According to HSE06 hybrid DFT, a Si dangling bond (backed by three O) near the interface of SiO2 on Si0.5Ge0.5(001) strained to Si (3.6 Å into the amorphous SiO2 from interface 2, total charge +1, reaction: Si-H + H on an anion → bare Si + H2) (remark: one path at one site in one model; this method missed its lab check) has a reactant-state energy relative to the separated neutral dangling bond, H2 gas molecule and hole at the top of the Si0.5Ge0.5 valence band of -0.24 eV, an E_saddle w.r.t. isolated dangling bond (q = 0) + H2(g) + hole at the Si0.5Ge0.5 VB edge of 0.54 eV and a FS energy vs. bare neutral DB, H2(g) and a hole at the Si0.5Ge0.5 VB edge of 0.20 eV.